SrGa$_2$B$_2$O$_7$ [R32], aluminum-for-boron substitution, 1/8 substitution | optPBE-vdW (remark: doubtful: it includes the strain energy of another functional's geometry) | substitutional energy 0.14 eV